{"formula": "triclinic Ni3Pd2Ag(001)", "sg": "P-1", "xc": "RPBE", "RPBE E_ads(O2, molecular) [eV]": -0.44}
{"formula": "monoclinic La2TbAu2As4", "sg": "Cm", "case": "neutral vacant Tb site, Tb-rich limit", "xc": "r2SCAN", "defect formation enthalpy ΔHf [eV]": 5.7}